cluster of 4 Cu atoms on the 2×1-reconstructed Si(100) surface with one H adsorbed on each dimer atom, unreacted with the surface by PBEsol (remark: the same calculation in r2SCAN+rVV10 missed its lab check; an atom lies within the surface; rests on an intact structure that is metastable against reacting with the surface; the flat form isn't level) → energy of the heaped or upright form less the flat-lying form 0.03 eV
Mo_2 on graphene, unreacted with the surface by PBEsol (remark: the same calculation in r2SCAN+rVV10 missed its lab check; the program warned about an electronic state) → energy of the heaped or upright form less the flat-lying form 0.12 eV
bismuth cluster (n = 4) on a bare monoclinic-phase HfO2(-111) substrate, unreacted with the surface by PBEsol (remark: the same calculation in r2SCAN+rVV10 missed its lab check) → energy of the heaped or upright form less the flat-lying form -0.92 eV
cluster of 6 Bi atoms on Ti(0001), unreacted with the surface by r2SCAN+rVV10 (remark: this method missed its lab check; a larger cell may hold a lower, longer shape; the slab's magnetism may be an artefact) → energy of the heaped or upright form less the flat-lying form 5.87 eV
a 6-atom Mo cluster on bare RuO2(110), unreacted with the surface by r2SCAN+rVV10 (remark: this method missed its lab check; a larger cell may hold a lower, longer shape; rests on an intact structure that is metastable against reacting with the surface; the slab's magnetism may be an artefact; the flat form may be barely stable, or a saddle; the heaped form may be barely stable, or a saddle; the flat form isn't level) → energy of the heaped or upright form less the flat-lying form -0.09 eV
cluster of 5 Cu atoms on Ir(111), unreacted with the surface by RPBE (remark: the same calculation in r2SCAN+rVV10 missed its lab check) → energy of the heaped or upright form less the flat-lying form 0.60 eV
a 4-atom Cu cluster on bare TaC(100), unreacted with the surface by RPBE (remark: the same calculation in r2SCAN+rVV10 missed its lab check) → energy of the heaped or upright form less the flat-lying form 0.34 eV
Ru_5 cluster on monolayer WSe2, unreacted with the surface by PBEsol (remark: the same calculation in r2SCAN+rVV10 missed its lab check) → energy of the heaped or upright form less the flat-lying form -1.89 eV
a 5-atom In cluster on a free monolayer of MoS2, with one top S in 16 missing, unreacted with the surface by r2SCAN+rVV10 (remark: this method missed its lab check; the flat form isn't level) → energy of the heaped or upright form less the flat-lying form 0.11 eV
6-atom Al cluster on the bare GaN(10-10) surface, unreacted with the surface by HSE06+D3(BJ)//r2SCAN+rVV10 (remark: the same calculation in r2SCAN+rVV10 missed its lab check; a larger cell may hold a lower, longer shape; the flat form isn't level) → energy of the heaped or upright form less the flat-lying form 0.78 eV
Cu_4 on clean Ta-terminated θ-TaN(0001), unreacted with the surface by RPBE (remark: the same calculation in r2SCAN+rVV10 missed its lab check) → energy of the heaped or upright form less the flat-lying form 1.15 eV
cluster of 5 Ni atoms on Co(0001), unreacted with the surface by RPBE (remark: the same calculation in r2SCAN+rVV10 missed its lab check) → energy of the heaped or upright form less the flat-lying form 0.85 eV
Sn 5-atom cluster on the bare (001) face of tetragonal W2N (β-Mo2N-type), unreacted with the surface by r2SCAN+rVV10 (remark: this method missed its lab check; the slab's magnetism may be an artefact; the surface is metastable, as it has a lower form; the flat form isn't level) → energy of the heaped or upright form less the flat-lying form 1.17 eV
Ir_6 cluster on monolayer MoSe2, unreacted with the surface by rev-vdW-DF2 (remark: the same calculation in r2SCAN+rVV10 missed its lab check) → energy of the heaped or upright form less the flat-lying form -1.30 eV
3-atom Mo cluster on the bare α-MoO3(010) surface, unreacted with the surface by r2SCAN+rVV10 (remark: this method missed its lab check; an atom lies within the surface) → energy of the heaped or upright form less the flat-lying form -0.32 eV
cluster of 2 Ir atoms on α-cristobalite SiO2(101) terminated by 2.4 OSi(CH3)3 and 2.4 OH groups per square nanometer, unreacted with the surface by rev-vdW-DF2 (remark: the same calculation in r2SCAN+rVV10 missed its lab check; may include a change of the surface itself; an atom lies within the surface; rests on an intact structure that is metastable against reacting with the surface) → energy of the heaped or upright form less the flat-lying form -0.06 eV
cluster of 2 Ag atoms on adsorbate-free Ge(100) in the p(2×2) buckled-dimer reconstruction, unreacted with the surface by PBEsol (remark: the same calculation in r2SCAN+rVV10 missed its lab check; an atom lies within the surface) → energy of the heaped or upright form less the flat-lying form 0.59 eV
cluster of 4 Pt atoms on Ag(111), unreacted with the surface by RPBE (remark: the same calculation in r2SCAN+rVV10 missed its lab check; rests on an intact structure that is metastable against reacting with the surface) → energy of the heaped or upright form less the flat-lying form 0.73 eV
a 2-atom Au cluster on Ru(0001), unreacted with the surface by RPBE (remark: the same calculation in r2SCAN+rVV10 missed its lab check) → energy of the heaped or upright form less the flat-lying form 1.32 eV
Pt6 adsorbed on clean wurtzite ZnO(10-10), unreacted with the surface by HSE06+D3(BJ)//r2SCAN+rVV10 (remark: the same calculation in r2SCAN+rVV10 missed its lab check; rests on an intact structure that is metastable against reacting with the surface; the program warned about an electronic state) → energy of the heaped or upright form less the flat-lying form -0.65 eV
a 4-atom Au cluster on bare AlN(10-10), unreacted with the surface by HSE06+D3(BJ)//r2SCAN+rVV10 (remark: the same calculation in r2SCAN+rVV10 missed its lab check; a larger cell may hold a lower, longer shape) → energy of the heaped or upright form less the flat-lying form 0.26 eV
a 3-atom Cu cluster on TiN(111), with a full layer of O in the places of the next N, unreacted with the surface by r2SCAN+rVV10 (remark: this method missed its lab check; an idealized termination) → energy of the heaped or upright form less the flat-lying form -0.12 eV
Cu ad-cluster of 6 atoms on Cu(100), unreacted with the surface by PBEsol (remark: the same calculation in r2SCAN+rVV10 missed its lab check; a larger cell may hold a lower, longer shape) → energy of the heaped or upright form less the flat-lying form 0.73 eV
5-atom tin cluster supported on bare β-Mo2N(001), unreacted with the surface by r2SCAN+rVV10 (remark: this method missed its lab check; the slab's magnetism may be an artefact) → energy of the heaped or upright form less the flat-lying form 0.90 eV